1. one ruthenium atom incorporated on the nickel sublattice of NiSi at 3.3 Å below the Ni/Si-terminated (010) face, lattice constants ordered b < a < c: rev-vdW-DF2 (remark: this method missed its lab check on pure metals) reaction energy for substituting Ru for Ni, consuming solid Ru and forming ferromagnetic solid Ni 0.11 eV, ΔE$_{seg}$ (this site minus the equivalent site at 5.0 Å depth) -0.02 eV
2. amorphous phase of In-Ga-Zn-O with 1:3:2 cation stoichiometry, O atom (bonded to 1 In and 2 Ga; 3.28 Å from the defect) at interstitial H (charge -1; as H on metal; nearest metals Ga at 1.6 Å, Ga at 2.4 Å, Zn at 2.4 Å, Ga at 2.8 Å and Zn at 2.9 Å): r2SCAN (remark: such values missed their lab check; a learned potential made the glass; usually not the lowest form at this charge; includes a lasting rearrangement of the glass) ¹⁷O quadrupolar coupling constant C_Q -5.00 MHz, quadrupole asymmetry parameter η 0.55
3. hydroxylated α-Al2O3(0001), with 15.3 bridging OH per nm², Ti atom (in Cl3Ti; bonded to 3 Cl, and to 3 O of the surface) of the adsorbed product of the step O-H* + TiCl4 → O-TiCl3* + HCl, coverage 0.73 per nm²: r²SCAN ΔSCF on r²SCAN+rVV10 geometries (remark: not checked against measurements; the product may have lower forms; less sure for a transition metal in a compound) initial-state term of ΔE$_B$(Ti 2p3/2) relative to Ti attached to 4 Cl in TiCl$_4$ gas -1.71 eV
4. gas-phase dissociative electron attachment e⁻ + HfCpH3 → HfH3⁻ + Cp: r²SCAN-D4//ωB97X-D3(BJ) (remark: not checked against measurements; a ground state's spin is unsure) 0 K thermochemical limit for the reaction 4.17 eV